Computed values

crystal & symmetry & system & theory & remark & result \\
\hline
Ba6NO3F2 & C2/m & - & r2SCAN+SOC & - & electronic density of states near the Fermi level (within about 0.4 eV) 0.193 states/eV per atom \\
YGa3Al2 & P-3m1 & neutral Y vacancy, 36-atom cell & r2SCAN+D3(BJ)-ATM & doubtful & electronic density of states near the Fermi level (within about 0.4 eV) 0.367 states/eV per atom \\
SrCaMg6 & P4/mmm & - & r2SCAN & - & calculated density 2.097 g/cc; average nearest-neighbor distance 3.256 angstrom; a-axis length 5.342 angstrom; c 7.591 angstrom; average distance from Mg to its 6 nearest neighbors 3.268 angstrom \\
Cu1 Rh3 Y2 & R-3m & neutral vacancy on the Rh sublattice, 24-atom cell, from the pure elements & PBEsol & - & energy of formation 2.31 eV \\